Computed values

According to rMGGAC, Na$_{2}$MgSnSe$_{4}$ [I-4, no. 82] (remark: doubtful: the run may have ended in a false, metastable or unconverged electronic or spin state) has a calculated minimum direct band gap of 2.938 eV.
According to HISS, NaAlSe2 [C2/c] (-1.6% biaxial strain in the (001) plane) has a calculated minimum direct band gap of 4.080 eV.
At the WC level, MgCdHgZnSe4 [Pm] shows a calculated minimum direct band gap of 0.556 eV.
At the HSE level, La4S2TeSeH4 [C2/m] (-1.5% biaxial strain in the (010) plane) shows a calculated minimum direct band gap of 2.802 eV.